Ag2Au7Al2 (space group Imm2) | DFT-r2SCAN | volume-normalized absorption cross section of a small nanosphere in water (400–700 nm): 22 μm²/μm³ | volume-normalized absorption cross section of a small nanosphere in water (700–1350 nm): 2.2 μm²/μm³
Ca3Au4Ga7 (space group C2/m) | DFT-r2SCAN | volume-normalized absorption cross section of a small nanosphere in water (400–700 nm): 16 μm²/μm³ | volume-normalized absorption cross section of a small nanosphere in water (700–1350 nm): 3.2 μm²/μm³
CoMn2S4 (space group Fd-3m) | DFT-r2SCAN | volume-normalized absorption cross section of a small nanosphere in water (400–700 nm): 15 μm²/μm³ | volume-normalized absorption cross section of a small nanosphere in water (700–1350 nm): 11 μm²/μm³
Hf6PdGa2 (space group P-62m) | DFT-r2SCAN | volume-normalized absorption cross section of a small nanosphere in water (400–700 nm): 13 μm²/μm³ | volume-normalized absorption cross section of a small nanosphere in water (700–1350 nm): 5.8 μm²/μm³
Heusler Ni2HfAl (space group Fm-3m) | DFT-r2SCAN | volume-normalized absorption cross section of a small nanosphere in water (400–700 nm): 14 μm²/μm³ | volume-normalized absorption cross section of a small nanosphere in water (700–1350 nm): 9.6 μm²/μm³
MgFe2Rh4Al (space group P4/mmm) | DFT-r2SCAN | volume-normalized absorption cross section of a small nanosphere in water (400–700 nm): 10 μm²/μm³ | volume-normalized absorption cross section of a small nanosphere in water (700–1350 nm): 3.0 μm²/μm³
Ta3Sb (space group P4/mmm) | DFT-r2SCAN | volume-normalized absorption cross section of a small nanosphere in water (400–700 nm): 11 μm²/μm³ | volume-normalized absorption cross section of a small nanosphere in water (700–1350 nm): 4.2 μm²/μm³
La4YTe5 (space group I4/mmm) | r2SCAN+rVV10 | volume-normalized absorption cross section of a small nanosphere in water (400–700 nm): 20 μm²/μm³ | volume-normalized absorption cross section of a small nanosphere in water (700–1350 nm): 23 μm²/μm³
NdNiIn (space group P-62m) | DFT-r2SCAN | volume-normalized absorption cross section of a small nanosphere in water (400–700 nm): 15 μm²/μm³ | volume-normalized absorption cross section of a small nanosphere in water (700–1350 nm): 5.7 μm²/μm³
TiRuIrIn (space group F-43m) | DFT-r2SCAN | volume-normalized absorption cross section of a small nanosphere in water (400–700 nm): 6.6 μm²/μm³ | volume-normalized absorption cross section of a small nanosphere in water (700–1350 nm): 1.9 μm²/μm³
FeNi2Rh (space group I4/mmm) | DFT-r2SCAN | volume-normalized absorption cross section of a small nanosphere in water (400–700 nm): 9.9 μm²/μm³ | volume-normalized absorption cross section of a small nanosphere in water (700–1350 nm): 3.3 μm²/μm³
Zr2Ta3Rh (space group P63/mmc) | DFT-r2SCAN | volume-normalized absorption cross section of a small nanosphere in water (400–700 nm): 14 μm²/μm³ | volume-normalized absorption cross section of a small nanosphere in water (700–1350 nm): 3.5 μm²/μm³